| formula | case | functional | remark | result |
|---|---|---|---|---|
| α-cristobalite SiO2(101) with 4.9 single silanols per nm² | N atom (in C4H12NOSi; bonded to 2 C and Si; accepting an H bond from O) of the adsorbed product of the step O-SiMe2(NMe2)* + N2O → O-SiMe(NMe2)(OMe)* + N2 (earlier: SiMe2(NMe2)2 binds at O-H and loses NMe2 as HNMe2), coverage 0.61 per nm² | HSE06 ΔSCF on r2SCAN+rVV10 geometries | not checked against measurements; the product may have lower forms | change in N 1s binding energy from that of N bonded to one Si and 2 C in bis(dimethylamino)dimethylsilane vapour 1.03 eV |
| amorphous Si3N4 with 4.3 NH2 and 4.3 NH per nm² | N atom (in C6H18HfN3; bonded to 2 C and Hf; N-C 1.45 Å, N-Hf 2.02 Å) of the adsorbed product of the step N-H* + Hf(NMe2)4 → N-Hf(NMe2)3* + HNMe2, coverage 0.86 per nm² | PBEsol ΔSCF on r2SCAN+rVV10 geometries | not checked against measurements; one small patch, and a learned potential made the glass; the surface is metastable, as it has a lower form; the product may have lower forms | N 1s XPS chemical shift vs. N bonded to 2 C and one Hf in gaseous tetrakis(dimethylamido)hafnium -0.77 eV |
| monoclinic hafnia | nitrogen–nitrogen complex (N_i–N_i), charge +2, on the O site with 3 Hf at 2.04 to 2.14 Å, atom: N with 1 N at 1.22 Å, 1 O at 1.36 Å and 3 Hf at 2.30 to 2.95 Å, part of the defect | HSE06 ΔSCF on r2SCAN geometries | such values missed their lab check | ΔEB(N 1s) relative to N_O (q = -1) 7.95 eV |